DFT results

compound; case; functional; shortest adsorbate-surface F(ads)···Cu(surf) contact (non-bonded) [angstrom]; largest-magnitude change in C-F bond length on adsorption (signed) [angstrom]; largest-magnitude change in C-H bond length on adsorption (signed) [angstrom]
CHF3 on the bare copper (100) surface; coverage 0.99 per nm², intact; r2SCAN+rVV10; 2.95; 0.006; 0.002